formula  system  theory  remark  quadrupole coupling C_Q of ¹¹⁵In [MHz]  field-gradient asymmetry η
a-InGaZnO4 (cooling rate 270 K/ps)  In atom (bonded to 5 O; 3.97 Å from the defect) at an O vacancy (charge 0; the missing O was bonded to 1 In, 1 Ga and 1 Zn; nearest metals Zn at 1.3 Å, Ga at 2.0 Å, In at 2.4 Å, Ga at 3.2 Å and Ga at 3.5 Å)  r2SCAN  such values missed their lab check, which had only other elements; a learned potential made the glass  299  0.59